{"compound": "rhombohedral In4GaAs3Sb2", "space_group": "R3m", "system": "phosphorus at the arsenic position (site 3 of 3), 1 out of 12", "method": "DFT-HSE06", "calculated electronic gap between occupied and empty levels [eV]": 0.000}
{"compound": "rhombohedral La3Y5S8", "space_group": "R-3m", "method": "DFT (LDA)", "average DOS within approximately ±0.4 eV of the Fermi level [states/eV per atom]": 0.455}
{"compound": "cubic CaCu4In", "space_group": "F-43m", "system": "titanium at the calcium position, 1 out of 4", "method": "DFT-PBEsol", "substitutional energy [eV]": 0.39}
{"compound": "hexagonal LaYNi4Sn2", "space_group": "P-6m2", "system": "(11-20) surface, film 10.9 angstroms in thickness", "method": "PET-OMat-S (machine-learned potential)", "E_surf [J/m^2]": 1.19}
{"compound": "CaMnCl6", "space_group": "C2", "system": "sheet, 1 layer", "method": "r2SCAN+rVV10", "E_f [eV atom⁻¹]": -1.74}
{"compound": "SrZn", "system": "film with its surfaces parallel to the (001) planes, thickness of about 12 Å, with substitution of the outermost Zn by Hg", "method": "optB88-vdW", "average DOS within approximately ±0.2 eV of the Fermi level [states/eV per atom]": 0.917}
{"compound": "WC-type MoP", "system": "ruthenium at the molybdenum position, 1 out of 27", "method": "r2SCAN+SOC", "average DOS within approximately ±0.4 eV of the Fermi level [states/eV per atom]": 0.380}
{"compound": "hexagonal Al3N2As", "space_group": "P6_3mc", "system": "neutral interstitial hydrogen, relative to the pure elements, supercell of 48 atoms", "method": "DFT-HSE06", "remark": "doubtful: it includes the strain energy of another functional's geometry", "formation enthalpy [eV]": 0.48}